Q: What does r2SCAN+rVV10 with HSE06 band edges give for hexagonal ZnO(11-20) covered by defect chalcopyrite ZnAl2Se4(100)?
A: The VBM of the film relative to the substrate is -1.13 eV and the CBM of the film relative to the substrate is -0.420 eV.

Task: estimate the r2SCAN+rVV10 with HSE06 band edges result for hexagonal CaP(10-10) covered by cubic LaN(100).
Answer: VBM of the film relative to the substrate -0.799 eV and CBM of the film relative to the substrate -1.18 eV